Computed values

crystal	symmetry	case	theory	remark	result
O_i point defect near the interface of a-HfO$_2$ on a-In$_2$O$_3$	-	a-HfO$_2$ side, 2.5 Å from interface 1, nearest neighbors 2 Hf and 1 O (q = +2), 3 Hf (q = -2)	HSE	one site in one model; a metastable level; includes a wider rearrangement of the stack; the defect moves or rebonds away from this site; not converged with the cell's size; its depth differs with its charge; this method missed its lab check; includes rebonding	mass-weighted distortion ΔQ (-1/-2) 28.0 amu^½ Å
substitutional Au on the W site in amorphous W$_{64}$B$_{20}$N$_{16}$	-	averaged over sites	RPBE on r²SCAN geometries	not checked against measurements; a learned potential made the glass; only 2 sites gave a value; sites were chosen for an easy hop of the host's atom	E$_b$(solute–V_W), neighbouring pair, positive for attraction 0.69 eV; barrier to jump into a neighbouring W vacancy 0.30 eV; ΔQ relative to W self-diffusion (ΔE$_m$ − E$_b$, vacancy mechanism, E$_b$ > 0 for attraction) -1.05 eV
fluorinated α-Al2O3(0001), with 10.2 F per nm²	-	reaction Al* + 3 F* + CH3CN(g) → Al vacancy + AlF3(CH3CN)(g) at a top Al atom (originally bonded to 3 F and 3 O), in a rebuilt form of the surface, 1.37 nm² cell	ωB97M-V//r²SCAN+rVV10	not checked against measurements; the surface has many rebuilt forms, and lower ones may exist	energy of the overall reaction per atom removed 3.26 eV
unpassivated θ-TaN(0001), Ta-terminated	-	ordered monolayer of the amine C10H6F17N (R-NH2 → RNH2*, R = 1H,1H,2H,2H-perfluorodecyl), coverage 3.84 molecules nm⁻², 2 per surface cell	r²SCAN+rVV10 on rev-vdW-DF2 geometries	not checked against measurements	substrate work function before coating 5.24 eV
Si(100)-(2×1), with one OH and one H on each dimer, and every OH on the same side of the row	-	band of the Si-O stretch of O bonded to Mo and Si (mixed with the symmetric Mo-O stretch of O bonded to Mo and Si; the higher in wavenumber of 2 such; one mode per cell) at the reacting site after the step O-H* + O-MoO2Cl* → (O)2MoO2* + HCl (earlier: MoO2Cl2 binds at O-H and loses Cl as HCl), 1.2 nm² cell	GGA-PBEsol	the product may have lower forms	average length of the bonds undergoing the stretching vibration 1.698 Å
shorted capacitor of wurtzite Al0.67Sc0.33N (0001) on Pt(111) and under Hf-ended HfN(111)	-	8 cation planes thick, ordered alloy with zigzag chains of the rarer cation, fcc Pt and rock-salt HfN strained to fit the film, abrupt single-domain model	TASK on r²SCAN+rVV10 geometries	not checked against measurements	average electron barrier of the two contacts, poled up minus poled down -0.59 eV
F_O defect in melt-quenched amorphous InGaZnO$_4$ (quench rate: 270 K/ps)	-	-	HISS	a learned potential made the glass; not checked against measurements; some of its traps are shallow in r2SCAN, and may ionise in a larger cell	standard deviation of the ε(+1/-1) transition level across defect sites 0.33 eV
monoclinic hafnia	P2$_1$/c, no. 14	O vacancy defect adjacent to Ca replacing Hf (Vac$_{\mathrm{O}}$–Ca$_{\mathrm{Hf}}$), charge -1, spin 1/2, on the O site with 3 Hf at a mean 2.08 Å, about C1 symmetry, nucleus: O with 4 Hf at 2.08 to 2.25 Å, 4.92 Å from the atom with the most spin	r²SCAN on HSE06 geometries	the sign means little, as η is near 1	C$_Q$(¹⁷O) -0.73 MHz
H$_2$O + Ga(OH)$_2$(NHGaF(OH)(H$_2$O))(H$_2$O) → Ga(OH)$_2$(NH$_2$)(H$_2$O) + GaF(OH)$_2$(H$_2$O) in aqueous solution	-	in pure water, 1 M undissociated molecules, continuum solvation only	ωB97M-V/C-PCM//B3LYP-D4	checked against only a few measurements	free energy of reaction ΔG$_r$ (T = 25 °C) 0.2 kJ/mol
the reaction Mo(N(CH3)2)3(NH3)* → Mo(HN(CH3)2)(N(CH3)2)2(NH2)* on Mo/N-terminated β-Mo2N(001)	-	-	harmonic transition-state theory on optB88-vdW//rev-vdW-DF2	the same calculation in rev-vdW-DF2 missed its lab check on barriers; only an estimate, as no saddle converged; further bonds break past the saddle	base-10 logarithm of the forward reaction rate constant in s⁻¹ at 200 °C 2.1; base-10 logarithm of the forward reaction rate constant in s⁻¹ at 300 °C 4.0; base-10 logarithm of the forward reaction rate constant in s⁻¹ at 400 °C 5.3; log10(k_−1/s⁻¹), reverse step, T = 300 °C -0.6
tungsten	Im-3m, no. 229	Ni randomly substituted for W, 3.0 defects per 100 lattice sites	GGA-PBEsol	-	d$_{min}$(Ni–Ni) 2.71 Å; closest Ni···W contact 2.66 Å; d$_{min}$(W–W) 2.66 Å
clean Si0.5Ge0.5(001)-2×1	-	band of the symmetric Si-H stretch of SiH2 bonded to two Si (one mode per cell) at the reacting site after the step Si2H6(g) → Si2H5* + H* (at the two atoms of one dimer (bare Si and bare Si)), 2.5 nm² cell	rev-vdW-DF2	not checked against measurements; the product may have lower forms	surface-normal component of the infrared intensity per cell 20 km/mol
hydroxylated hexagonal La2O3(0001), with 10.0 OH per nm²	-	band of the O-H stretch of hydrogen-bonded OH bonded to Hf and two La (one mode per cell) at the reacting site after the step O-H* + HfCl4 → O-HfCl3* + HCl, 1.2 nm² cell	rev-vdW-DF2	such values missed their lab check in r2SCAN+rVV10; one of several forms of this termination; the product may have lower forms	ω$_{harm}$ 3434 cm⁻¹
beta-gallium(III) oxide	-	Sn replacing Ga adjacent to Be replacing Ga (Sn$_{\mathrm{Ga}}$–Be$_{\mathrm{Ga}}$), charge 0, at a 4-fold site of Ga and a 6-fold site of Ga, Cs symmetry	PBEsol at r²SCAN's lattice	-	interatomic distance d_Be–O from the defect Be, averaged over 3 adjacent O atoms 1.647 Å
BN	F-43m	recoiling B atom, bonded to 4 N, 184-atom cell at 0 K, kicked along [1 1 0.17], 28° from pointing at a bonded neighbour, on a line that passes 0.3 Å from the B atom 2.5 Å ahead	r²SCAN molecular dynamics	not checked against measurements; from the kinematics of one head-on collision with a free atom	minimum incident H ion energy to transfer the threshold displacement energy (any surviving defect) 157 eV; minimum incident He ion energy to transfer the threshold displacement energy (any surviving defect) 62.2 eV; minimum incident B ion energy to transfer the threshold displacement energy (any surviving defect) 49.1 eV; minimum incident F ion energy to transfer the threshold displacement energy (any surviving defect) 53.1 eV; minimum incident Ar ion energy to transfer the threshold displacement energy (any surviving defect) 73.2 eV; minimum incident As ion energy to transfer the threshold displacement energy (any surviving defect) 111 eV
rhombohedral BTO	R3m, no. 160	Ru interstitial (Ru$_{\mathrm{i}}$)	r²SCAN	the spin is unsure; a lower state may be missing	unpaired electron number in the q = 0 state 0.0; local magnetic moment on the Ru atom in charge state +6, within its PAW sphere 1.19 Bohr magnetons; local magnetic moment on the Ru atom in charge state +5, within its PAW sphere 1.71 Bohr magnetons; local magnetic moment on the Ru atom in charge state +4, within its PAW sphere 2.46 Bohr magnetons; local magnetic moment on the Ru atom in charge state +3, within its PAW sphere 2.12 Bohr magnetons; local magnetic moment on the Ru atom in charge state +2, within its PAW sphere 1.53 Bohr magnetons